DFT results

Task: estimate the r²SCAN result for the (012) facet of TiTa₆W₅ [Amm2, orthorhombic].
Answer: surface energy γ 3.01 J m⁻²